Calculated properties

LaBiS3 (P3m1), (11-20) surface, 4.6 Å film
functional: HSE06@PBE
E<sub>vac</sub> − E<sub>CBM</sub>: 3.69 eV

(11-20) trigonal ordered AlP<sub>0.5</sub>As<sub>0.5</sub> surface (P3m1), 11.9 Å thick
functional: vdW-DF-C09
E<sub>vac</sub> − E<sub>CBM</sub>: 3.79 eV

CdBiO2Cl (P21/m), sheet, 2 layers
functional: LDA
E<sub>vac</sub> − E<sub>CBM</sub>: 4.41 eV

SnSiO4 (Pmn21), (100) surface, 5.9 Å film
functional: LDA
E<sub>vac</sub> − E<sub>CBM</sub>: 6.35 eV

SnBiSbS4 (R3m), sheet, 1 layer
functional: rVV10
remark: doubtful
E<sub>vac</sub> − E<sub>CBM</sub>: 5.35 eV

BiSbSeTe<sub>2</sub>, 2D sheet
functional: vdW-DF-cx
E<sub>vac</sub> − E<sub>CBM</sub>: 4.61 eV

ordered Sb<sub>2</sub>S<sub>0.5</sub>SeTe<sub>1.5</sub>, neutral missing Se atom (3-fold site) in a sheet, periodic cell with 20 atoms
functional: PBEsol
remark: doubtful
E<sub>vac</sub> − E<sub>CBM</sub>: 4.19 eV

(110) 3C-silicon carbide surface, slab thickness 15.4 Å, H-passivated
functional: r²SCAN+D4
E<sub>vac</sub> − E<sub>CBM</sub>: 3.23 eV

tetragonal PbMgO<sub>2</sub> (P4mm), 2D sheet, 2-layer-thick film
functional: PBE0@PBE
E<sub>vac</sub> − E<sub>CBM</sub>: 1.92 eV

t-barium tetrafluorostannate, 2D sheet, 2-layer-thick film
functional: HSE06@PBE
E<sub>vac</sub> − E<sub>CBM</sub>: 1.96 eV

(11-20) trigonal AlIn<sub>2</sub>As<sub>3</sub> surface (P3m1), 8.5 Å thick
functional: PBE
E<sub>vac</sub> − E<sub>CBM</sub>: 3.99 eV

(0001) β-silicon nitride surface (P6<sub>3</sub>/m), 7.3 Å thick
functional: WC
E<sub>vac</sub> − E<sub>CBM</sub>: 4.03 eV
measured: Si3N4 (amorphous): electron affinity 2.1 eV